Calculated properties

PET-OMat, anharmonic (SCPH), static frequency at 300 K (on a structure that the potential relaxed and DFT didn't) predicts that Pb2AcF7 (I4/mmm) (temperature: 300) has a lowest static optical phonon frequency at Γ (SCPH, ML potential, 300 K) of 34 1/cm.
PET-OMat, anharmonic (SCPH), static frequency at 300 K, on a structure that the potential relaxed and DFT didn't gives LaRhSeO6 (P312) (temperature: 300) a lowest static optical phonon frequency at Γ (SCPH, ML potential, 300 K) of 111 1/cm.
PET-MAD, anharmonic (SCPH), static frequency at 300 K, on a structure that the potential relaxed and DFT didn't gives PbZrF8 (P-4) (temperature: 300) a lowest static optical phonon frequency at Γ (SCPH, ML potential, 300 K) of 102 1/cm.
PET-OMat, anharmonic (SCPH), static frequency at 300 K (on a structure that the potential relaxed and DFT didn't) predicts that HgNiF6 (R-3) (temperature: 300) has a lowest static optical phonon frequency at Γ (SCPH, ML potential, 300 K) of 95 1/cm.